- VPd2Pt (P4/mmm, no. 123): SevenNet-0 (machine-learned potential) cell volume per atom 14.9 Å³/atom
- Cd3Zn2STe4 (R3m, no. 160): DFT-PBEsol min. optical phonon freq. at Γ (imag. as negative) 22.30 cm⁻¹, orientation-averaged phonon thermal conductivity at room temperature 3.665 W/(m·K), phonon thermal conductivity κph in the plane normal to c at room temperature 4.137 W/(m·K), direction-averaged lattice contribution to the thermal conductivity at room temperature with every element isotopically pure 3.725 W/(m·K)
- HfTiMo6 (Cmmm): MACE-MPA-0 (machine-learned potential) arithmetic mean of the Voigt and Reuss shear moduli 78.82 GPa, E_VRH 212.9 GPa, polycrystalline Poisson's ratio ν (Hill average) 0.351, vL (polycrystal) 5.814 km/s, polycrystalline shear wave velocity 2.788 km/s, θD from elastic constants 367.2 K
- Sr3La4O9 (R3, no. 146): PBEsol+D3 cell volume per atom 18.0 Å³/atom